First-principles data

compound, space group, measured, method, result
cubic perovskite BaSiO3, Pm-3m, BaSiO3 (P212121): density = 4.4 g/cm³ (given as specific gravity), r²SCAN, mass per unit volume 6.51 g/cm^3; energy above the convex hull of competing phases 522 meV per atom; E_coh 5.77 eV per atom
MgZn2P2, P-3m1, -, r²SCAN, mass per unit volume 4.17 g/cm^3; energy above the convex hull of competing phases -28 meV per atom; E_coh 2.77 eV per atom
MgGa2GeSb4, I-4, -, r2SCAN+rVV10, mass per unit volume 5.05 g/cm^3; energy above the convex hull of competing phases 72 meV per atom; E_coh 3.02 eV per atom
Zr2Mo2SiC3, P6_3/mmc, -, PBEsol, mass per unit volume 7.28 g/cm^3; energy above the convex hull of competing phases 65 meV per atom; total DOS at the Fermi energy 0.38 per eV per atom